Computed values

## alpha-tungsten diphosphide
DFT-r2SCAN results
minimum first-shell distance around P: 2.184 Å
maximum distance from P to its first-shell neighbors: 2.746 Å

## Th2P2SeS (#11)
DFT-r2SCAN results
minimum first-shell distance around P: 2.614 Å
maximum distance from P to its first-shell neighbors: 3.231 Å

## Nb4AsP3 (#5)
DFT-PBE results
minimum first-shell distance around P: 2.532 Å
maximum distance from P to its first-shell neighbors: 2.578 Å

## Ga4PAsSb2 (Cm)
DFT-PBE results
minimum first-shell distance around P: 2.404 Å
maximum distance from P to its first-shell neighbors: 2.472 Å

## In5N2P3 (#8)
DFT-r2SCAN results
minimum first-shell distance around P: 2.479 Å
maximum distance from P to its first-shell neighbors: 2.554 Å

## Ga2Al2PAs3 (#8)
DFT-PBEsol results
minimum first-shell distance around P: 2.371 Å
maximum distance from P to its first-shell neighbors: 2.395 Å

## CsH2PO4 (P21/m)
DFT-r2SCAN results
minimum first-shell distance around P: 1.503 Å
maximum distance from P to its first-shell neighbors: 1.581 Å

## VP2O7 (#4)
DFT-PBE results
minimum first-shell distance around P: 1.519 Å
maximum distance from P to its first-shell neighbors: 1.619 Å

## Ga2AlP3 (#9)
DFT-PBEsol results
minimum first-shell distance around P: 2.356 Å
maximum distance from P to its first-shell neighbors: 2.365 Å

## In3GaP3Sb (Pm)
DFT-PBEsol results
minimum first-shell distance around P: 2.407 Å
maximum distance from P to its first-shell neighbors: 2.647 Å

## zinc metaphosphate (ZnP2O6) (#15)
DFT-PBE results
minimum first-shell distance around P: 1.493 Å
maximum distance from P to its first-shell neighbors: 1.616 Å

## Ga5AlP6 (#6)
DFT-PBEsol results
minimum first-shell distance around P: 2.352 Å
maximum distance from P to its first-shell neighbors: 2.363 Å